Computed values

We ran r²SCAN on Zn₂Cd₂Te₃Se in C2 and found that its bulk modulus is 48 GPa.